At the HSE06 hybrid DFT level, a Si substitutional on Cd (Si_Cd) in CdTe (remark: spin-orbit coupling matters here, and is left out; a charge may not be stable) shows a (2+/+) CTL above the VBM of 1.00 eV, a (2+/+) CTL below the CBM of 0.57 eV, a (+/0) CTL above the VBM of 1.14 eV and a (+/0) CTL below the CBM of 0.44 eV.
According to DD-r²SCAN, Be on C's site next to N on C's site in C (Fd-3m) (in its lowest form at each charge) has a (0/-) CTL above the VBM of 1.38 eV, a pressure coefficient of the (0/-1) charge transition level with respect to the valence band edge of -1 meV/GPa and a pressure coefficient of the (0/-1) transition level relative to the conduction band, as depth below the CBM of 7 meV/GPa.
According to DD-r²SCAN, a C substitutional on O (C_O) in ferroelectric orthorhombic HfO2 (O site, CN = 3 (Hf), d_avg = 2.10 Å, M = 0 μB (q = 0), 1 μB (q = -1), metastable at q = -1) has a (0/-) CTL above the VBM of 3.35 eV and a (0/-) CTL below the CBM of 3.53 eV.
At the r2SCAN meta-GGA level, an Au substitutional on Ga (Au_Ga) in GaP (most favourable atomic arrangement for each defect charge) (remark: not checked against measurements) shows a (-/2-) CTL above the VBM of 0.83 eV, a pressure coefficient of the (-1/-2) charge transition level with respect to the valence band edge of 5 meV/GPa and a pressure coefficient of the (-1/-2) transition level relative to the conduction band, as depth below the CBM of -24 meV/GPa.
At the HISS level, a Sc substitutional on Sn (Sc_Sn) in rutile O2Sn (total magnetic moment 2 μB for q = +1 and 1 μB for q = 0) (remark: this method missed its lab check) shows a (+/0) CTL above the VBM of 0.97 eV and a (+/0) CTL below the CBM of 3.08 eV.
At the DD-RSH-CAM level, the Ta interstitial (Ta_i) in ordered Mg0.5Zn0.5Se (P-4m2) (ordered alloy) (remark: a lower state may be missing; spin-orbit coupling matters here, and is left out; less sure for a partly filled d or f shell; a charge may not be stable; an unsure finite-size correction; this method missed its lab check) shows a (5+/4+) CTL above the VBM of 0.06 eV and a (5+/4+) CTL below the CBM of 3.70 eV.
At the r²SCAN+rVV10 with HSE06 band edges level, Pd on Ge's site in cristobalite-like GeSe2 (I-42d) (remark: less sure for a partly filled d or f shell) shows a (+/0) CTL above the VBM of 0.25 eV, a (+/0) CTL below the CBM of 2.12 eV, a (0/-) CTL above the VBM of 0.92 eV, a (0/-) CTL below the CBM of 1.46 eV, a (-/2-) CTL above the VBM of 1.63 eV and a (-/2-) CTL below the CBM of 0.75 eV.
According to DD-RSH-CAM, vanadium (V, which isn't a vacancy) on As's site in monoclinic As2Se3 (P21/c) (on the 4e site with 3 Se neighbours at a mean 2.42 Å) (remark: less sure for a partly filled d or f shell; this method missed its lab check) has a (+/0) CTL above the VBM of 0.18 eV, a (+/0) CTL below the CBM of 1.98 eV, a (0/-) CTL above the VBM of 1.07 eV and a (0/-) CTL below the CBM of 1.09 eV.